{"compound": "Sn2W2S3Se5", "space_group": "Pm", "method": "r2SCAN+rVV10", "polycrystalline shear modulus in the Voigt-Reuss-Hill approximation [GPa]": 23.96, "isotropic Young's modulus in the Voigt–Reuss–Hill (VRH) scheme [GPa]": 59.36, "Γ-point frequency of the computational cell's topmost phonon branch [cm^-1]": 324.2, "Voigt-Reuss-Hill Poisson ratio ν_VRH": 0.239}
{"compound": "Pb4SSe2Te", "space_group": "R3m", "method": "DFT (r2SCAN)", "directional harmonic mean hole mass ⟨1/mh*⟩⁻¹ [m_0]": 0.679}
{"compound": "TiHf3S8", "space_group": "R-3m, no. 166", "method": "PET-OMAD-S (machine-learned potential)", "Debye temperature from elastic wave velocities [K]": 274.9}
{"compound": "CuLiNi4", "space_group": "P2/m, no. 10", "method": "DFT (PBEsol)", "magnetic moment per atom [μ_B/atom]": 0.26}
{"compound": "Cs2SrCdCl6", "space_group": "Fm-3m", "system": "-1.6% biaxial strain in the (110) plane", "method": "PET-OMAD-S (machine-learned potential)", "E(ε) − E(0) [meV atom⁻¹]": 2.322, "average in-plane normal stress (+ tensile, − compressive) [GPa]": -0.755}
{"compound": "TiIrCoAl", "space_group": "F-43m", "system": "at 4 GPa", "method": "MS-PBEl", "density of electronic states g(E) within roughly 0.2 eV on either side of the Fermi level [states/eV per atom]": 0.265, "⟨vF⟩ [10⁵ m/s]": 4.626, "spin polarization near the Fermi level [%]": 99.99, "maximum local spin moment [Bohr magnetons]": 1.227}
{"compound": "AlGaNAs", "space_group": "Pmn21, no. 31", "method": "MACE-MPA-0 (machine-learned potential)", "remark": "without LO-TO splitting", "highest phonon wavenumber at q = 0 (without LO–TO splitting) [cm^-1]": 528}
{"compound": "Rb5AuO2Te", "space_group": "P4/mmm", "method": "PET-OMAD-S (machine-learned potential)", "lowest q = 0 optical phonon frequency ν_opt (minus sign if imaginary) [cm^-1]": 42.69, "κl,avg (300 K) [W/mK]": 0.754, "lattice thermal conductivity perpendicular to the c axis at 300 K [W/mK]": 0.731, "c-axis component of the lattice thermal conductivity tensor at 300 K [W/mK]": 0.801, "average κL at 300 K (isotopically pure) [W/mK]": 0.756}
{"compound": "La4S2TeSeH4", "space_group": "C2/m, no. 12", "method": "hybrid DFT (HSE06)", "directional harmonic mean hole mass ⟨1/mh*⟩⁻¹ [m_0]": 0.649, "polycrystalline shear modulus in the Voigt-Reuss-Hill approximation [GPa]": 52.29, "isotropic Young's modulus in the Voigt–Reuss–Hill (VRH) scheme [GPa]": 127.4, "Γ-point frequency of the computational cell's topmost phonon branch [cm^-1]": 1085, "ΔE_mix vs. P-3m1 La2SSeH2 and P-3m1 La2STeH2 [meV atom⁻¹]": 11.15, "Voigt-Reuss-Hill Poisson ratio ν_VRH": 0.218}
{"compound": "SnCdNa2Se4", "space_group": "I-4, no. 82", "method": "DFT (PBEsol)", "me* [m_0]": 0.21}
{"compound": "Nb4S3Se5", "space_group": "P3m1", "system": "+2.4% uniaxial strain along [1-100]", "method": "rVV10", "remark": "without LO-TO splitting", "highest phonon wavenumber at q = 0 (without LO–TO splitting) [cm^-1]": 340}
{"compound": "NiRuBaGe2", "space_group": "I-4m2, no. 119", "method": "hybrid DFT (HSE06)", "average volume per atom [A^3/atom]": 20.6}
{"compound": "SBr", "space_group": "Aea2, no. 41", "system": "at 4 GPa", "method": "HSE06+D3", "remark": "without LO-TO splitting", "highest phonon wavenumber at q = 0 (without LO–TO splitting) [cm^-1]": 559}
{"compound": "In2S3 (diindium trisulfide)", "space_group": "C2/m, no. 12", "system": "(001) biaxial strain, ε∥ = +3%, ε⊥ = 0", "method": "DFT (LDA)", "E(ε) − E(0) [meV atom⁻¹]": 14.76, "average in-plane normal stress (+ tensile, − compressive) [GPa]": 3.268}
{"compound": "AgCuZrMg", "space_group": "F-43m, no. 216", "method": "hybrid DFT (HSE06)", "K0 [GPa]": 98}
{"compound": "Au2NaCl3", "space_group": "I4/mmm, no. 139", "method": "PET-OMat-S (machine-learned potential)", "remark": "doubtful: it relaxed to a cell whose proportions differ from the given one's by over 8%", "enthalpy of formation [eV per atom]": -0.66}
{"compound": "Al3Ni2Co", "space_group": "P-3m1, no. 164", "method": "hybrid DFT (HSE06)", "enthalpy of formation [eV per atom]": -0.57}
{"compound": "Sc6SiGeC2", "space_group": "Fm-3m, no. 225", "system": "-1.6% (001) biaxial strain", "method": "DFT (PBEsol)", "lowest q = 0 optical phonon frequency ν_opt (minus sign if imaginary) [cm^-1]": 81.22}
{"compound": "MnGa2", "space_group": "P6/mmm", "method": "DFT (LDA)", "remark": "doubtful: it includes the strain energy of another functional's geometry", "enthalpy of formation [eV per atom]": 0.18}
{"compound": "AlCuTiPt", "space_group": "P42/mmc, no. 131", "method": "DFT (r2SCAN)", "average volume per atom [A^3/atom]": 14.1}
{"compound": "AuPd3", "space_group": "Cmmm, no. 65", "method": "optB88-vdW", "remark": "doubtful", "⟨vF⟩ [10⁵ m/s]": 2.636}
{"compound": "MnCoPtNi", "space_group": "Pmmm", "method": "MACE-MPA-0 (machine-learned potential)", "lowest q = 0 optical phonon frequency ν_opt (minus sign if imaginary) [cm^-1]": 146.8}
{"compound": "LiAl2", "space_group": "Fm-3m", "method": "LAK", "remark": "doubtful: it includes the strain energy of another functional's geometry", "enthalpy of formation [eV per atom]": 0.26}
{"compound": "GaIn2AlO6", "space_group": "P-6m2, no. 187", "method": "DFT (PBEsol)", "single-crystal elastic constant C33 [GPa]": 297.5, "single-crystal elastic constant C44 [GPa]": 102.0, "Voigt-Reuss-Hill Poisson ratio ν_VRH": 0.310, "polycrystalline P-wave velocity [km s⁻¹]": 6.957, "S-wave velocity of the polycrystalline material [km s⁻¹]": 3.647, "Debye temperature from elastic wave velocities [K]": 542.3}
{"compound": "AuSr2", "space_group": "Pnnm, no. 58", "system": "+2.4% (010) biaxial strain", "method": "PET-MAD-S 1.6 (machine-learned potential)", "E(ε) − E(0) [meV atom⁻¹]": 3.633, "average in-plane normal stress (+ tensile, − compressive) [GPa]": 0.565}
{"compound": "LiClF2", "space_group": "R-3m", "method": "RPA@r2SCAN", "enthalpy of formation [eV per atom]": -1.67}
{"compound": "Al2PtCu", "space_group": "Pmmm, no. 47", "method": "MACE-MPA-0 (machine-learned potential)", "remark": "doubtful: it relaxed to a cell whose proportions differ from the given one's by over 8%", "polycrystalline shear modulus in the Voigt-Reuss-Hill approximation [GPa]": 46.51, "isotropic Young's modulus in the Voigt–Reuss–Hill (VRH) scheme [GPa]": 127.2, "Voigt-Reuss-Hill Poisson ratio ν_VRH": 0.367, "polycrystalline P-wave velocity [km s⁻¹]": 4.873, "S-wave velocity of the polycrystalline material [km s⁻¹]": 2.233, "Debye temperature from elastic wave velocities [K]": 311.5}
{"compound": "Ir4TiHf3", "space_group": "Imm2, no. 44", "system": "-0.5% (100) biaxial strain", "method": "optB88-vdW", "density of electronic states g(E) within roughly 0.2 eV on either side of the Fermi level [states/eV per atom]": 0.686}
{"compound": "Zn2STe", "space_group": "P3m1", "method": "PET-OMAD-S (machine-learned potential)", "K0 [GPa]": 59}
{"compound": "HgMnCl2", "space_group": "C2/m, no. 12", "system": "+0.8% (010) biaxial strain", "method": "DFT (PBEsol)", "average volume per atom [A^3/atom]": 25.9}
{"compound": "YTlSnI6", "space_group": "P312", "method": "DFT (r2SCAN)", "directional harmonic mean hole mass ⟨1/mh*⟩⁻¹ [m_0]": 2.434}
{"compound": "AgH3N3C3O3Cl", "space_group": "R3m, no. 160", "method": "OFR2", "remark": "doubtful", "me* [m_0]": 3.80}